Simulation summary

At the SevenNet-0 (machine-learned potential) level, cubic WAgNi₄ [F4̄3m] shows a formation energy of 0.10 eV per atom. According to WC, KNa2Au3SbP [R3m] (remark: doubtful: it includes the strain energy of another functional's geometry) has a formation energy of -0.40 eV per atom. According to r²SCAN, cubic TiPd₃Si₈ [Pm3̄m] has a formation energy of -0.08 eV per atom. According to GAM, monoclinic K₂TlInI₄ [P2/m] (remark: doubtful: it includes the strain energy of another functional's geometry) has a formation energy of -1.12 eV per atom. According to rSCAN, Y2CoZnC [P4/mmm] has a formation energy of -0.41 eV per atom. At the BLYP+D3 level, Cs4H4TeS3 [Cm] shows a formation energy of -0.94 eV per atom. At the HSE06 level, cubic Mg₄SnSiO₈ [F4̄3m] (remark: doubtful: it includes the strain energy of another functional's geometry) shows a formation energy of -2.60 eV per atom. According to r²SCAN+SOC, TiNbMo [Imma] has a formation energy of 0.08 eV per atom. According to LDA, orthorhombic TaWNiCu [Pmmm] (remark: doubtful: it includes the strain energy of another functional's geometry) has a formation energy of 0.08 eV per atom. According to BEEF-vdW, AgHfPd [P4/nmm] has a formation energy of -0.39 eV per atom. At the LDA+SOC level, trigonal LiLuSTe [P3m1] shows a formation energy of -1.56 eV per atom. According to PBEsol, tetragonal HgBe₄S₅ [I4̄m2] has a formation energy of -0.88 eV per atom. At the r²SCAN+D3(BJ) level, trigonal Mg₂Al₂S₃Te₂ [P3̄m1] shows a formation energy of -1.21 eV per atom. At the HSE06 level, Ba2AgAuAsP [Cm] (remark: doubtful: it includes the strain energy of another functional's geometry) shows a formation energy of -0.94 eV per atom. At the LDA level, TiMo2Ga9 [Fmmm] (remark: doubtful: it includes the strain energy of another functional's geometry) shows a formation energy of -0.23 eV per atom. At the r²SCAN+SOC level, CdZn4Se5 [R3m] shows a formation energy of -0.81 eV per atom. At the rVV10 level, tetragonal HfZrTa₂Si₂ [I4mm] shows a formation energy of -0.59 eV per atom. At the SOGGA level, monoclinic Cd₂Zn₂SeTe₃ [Cm] (remark: doubtful: it includes the strain energy of another functional's geometry) shows a formation energy of -0.37 eV per atom. At the SCAN level, monoclinic Ca₂Zn₃CdSe₂Te₄ [C2] (remark: doubtful: it includes the strain energy of another functional's geometry) shows a formation energy of -0.89 eV per atom. According to HSE06, rhombohedral In₂Al₂As₃P [R3m] has a formation energy of -0.47 eV per atom. According to HSE06, tetragonal TiTaNbRu₃ [P4mm] (remark: doubtful: it includes the strain energy of another functional's geometry) has a formation energy of -0.62 eV per atom. At the PBEsol level, MnRh2Al [Fm-3m] shows a formation energy of -0.64 eV per atom. At the PBEsol level, trigonal CsKTiF₆ [P312] shows a formation energy of -3.27 eV per atom. According to MS0, hexagonal BaHSBr [P6₃mc] has a formation energy of -1.63 eV per atom. According to PBEsol, NbZrSnSe6 [R3] (remark: doubtful: it includes the strain energy of another functional's geometry) has a formation energy of -0.76 eV per atom. At the r²SCAN+D3(BJ)-ATM level, monoclinic Bi₂LuO₄F [C2/m] shows a formation energy of -2.31 eV per atom. According to r²SCAN, Ca3Pb6BiSb2 [C2/m] has a formation energy of -0.44 eV per atom. According to MACE-MPA-0 (machine-learned potential), rhombohedral InGa₅B₂Sb₈ [R3m] has a formation energy of 0.11 eV per atom. According to r²SCAN+D3(BJ), monoclinic Mg₂V₂I₃Br₅ [Cm] (remark: not the ground state) has a formation energy of -1.52 eV per atom. According to LDA, tetragonal Sc₂HfGa₅ [I4mm] has a formation energy of -0.58 eV per atom. According to LDA, monoclinic Cu₂HgIn₂Se₅ [Cm] (remark: doubtful: it includes the strain energy of another functional's geometry) has a formation energy of -0.35 eV per atom. At the MACE-MPA-0 (machine-learned potential) level, Sr2Nb2O7 [C2/m] shows a formation energy of -3.01 eV per atom.